Calculated properties

Crystal	Space group	Case	Functional	Remark	Surface formation energy [J m⁻²]	experiment
cubic PdSe2	-	(001) facet, 9.3 Å film	GGA-PBE	-	0.21	-
PtNi3Al4	Cmmm	(100) facet, 14.6 Å film	MACE-MPA-0 (machine-learned potential)	-	1.93	-
ZnPb	Pm-3m	(110) surface, 15.5 Å film	MACE-MPA-0 (machine-learned potential)	-	0.30	-
ordered In0.5Ga0.5As	P3m1	(11-20) facet, 8.4 Å film	GGA-PBEsol	doubtful: it includes the strain energy of another functional's geometry	0.48	-
β-Pt2Si	-	(10-10) facet, 16.9 Å film	r²SCAN	-	1.58	-
YB2C2	P4/mbm	(101) facet, 7.3 Å film	PET-OMat-S (machine-learned potential)	-	1.83	-
InGaAlAs3	Imm2	(010) surface, 8.3 Å film	GGA-PBE	-	0.55	-
ordered ZnSe0.5Te0.5	P3m1	(11-20) facet, 8.2 Å film	LAK	doubtful: it includes the strain energy of another functional's geometry	0.24	-
ordered Hf0.5Ti0.5C	P4/mmm	(110) facet, 8.9 Å film	PW91	doubtful: it includes the strain energy of another functional's geometry	1.57	-
Pb3SSe2	Immm	(010) facet, 9.1 Å film	r2SCAN+rVV10	doubtful: it includes the strain energy of another functional's geometry	0.41	-
wurtzite AlN	-	(10-10) facet, 13.5 Å film	PET-MAD-S 1.6 (machine-learned potential)	-	2.36	-
Cu2S	P43212	(001) facet, 10.4 Å film	PET-OMAD-S (machine-learned potential)	-	0.59	-
alpha-Ti2O3	-	(0001) facet, 4.7 Å film	PET-OMat-S (machine-learned potential)	-	1.09	-
TiAg	P4/nmm	(100) facet, 7.1 Å film	optB86b-vdW	doubtful: it includes the strain energy of another functional's geometry	1.88	-
ferroelectric NaNO2	-	(110) facet, 11.9 Å film	GGA-PBEsol	-	0.12	-
ScAg2Al	Fm-3m	(110) surface, 4.6 Å film	MACE-MPA-0 (machine-learned potential)	-	1.00	-
Sn2Sb2Se5	Cm	(010) facet, 5.9 Å film	GGA-PBE	-	0.05	-
GeSiCSn	P3m1	(11-20) facet, 7.4 Å film	SevenNet-0 (machine-learned potential)	-	0.66	-
YAl2Si2	P-3m1	(11-20) facet, 8.4 Å film	r2SCAN+SOC	doubtful: it includes the strain energy of another functional's geometry	1.21	-
InGaNAs	P3m1	(11-20) facet, 3.7 Å film	GGA-PBEsol	-	0.50	-
Ti4CN	I-4m2	(100) facet, 8.3 Å film	DFT-LDA	-	2.23	-
Ni2P	P-62m	(10-10) facet, 10.1 Å film	GGA-PBEsol	-	1.46	-
MnP-type PdSi	Pnma	(001) surface, 12.1 Å film	SevenNet-l3i5 (machine-learned potential)	-	1.22	-
Cs2Se3	Cmc21	(100) surface, 4.1 Å film	GGA-PBEsol	doubtful: it includes the strain energy of another functional's geometry	0.22	-
NaInS2	R-3m	(11-20) facet, 5.7 Å film	GGA-PBEsol	-	0.60	-
Ta2AsP	Imm2	(010) surface, 3.4 Å film	PET-OMat-S (machine-learned potential)	-	1.80	-
MnP-type PdGe	Pnma	(001) surface, 12.4 Å film	GGA-PBEsol	-	1.44	-
Al2NP	P3m1	(11-20) facet, 3.5 Å film	PBE+D3(BJ)	-	0.79	-
CoPtSi4	R-3m	(11-20) facet, 7.7 Å film	GGA-PBE	doubtful: it includes the strain energy of another functional's geometry	1.33	-
body-centered cubic Nb	-	(110) facet, 11.5 Å film	DFT-LDA	-	2.44	Nb (Im-3m): mean surface energy = 2.1 J/m² (high temperature, printed temperature unit doubtful)
rock-salt ZnO	Fm-3m	(001) facet, 10.7 Å film	PET-OMat-S (machine-learned potential)	-	0.57	-
β-Ga2O3	C2/m	(100) facet, 17.9 Å film	GGA-PBE	doubtful: it includes the strain energy of another functional's geometry	0.48	-